amorphous Al2O3 with 7.2 OH groups/nm², surface Al atom (bonded to 5 O, and to F of the adsorbate; 2.0 Å below the adsorbate-free surface's top heavy atom) beside intact adsorbed SiMe3F, surface coverage 0.90 nm⁻² | r2SCAN ΔSCF on r2SCAN+rVV10 geometries (remark: its lab check passed, but had no case like this; one small patch, and a learned potential made the glass; the surface is metastable, as it has a lower form) | Al 2p3/2 chemical shift referenced to the substrate's own Al 2p3/2 line: 0.92 eV | Al 2p3/2 initial-state shift vs. the substrate line: 0.73 eV | Al 2p3/2 core-level shift from the substrate line (final-state part only): 0.19 eV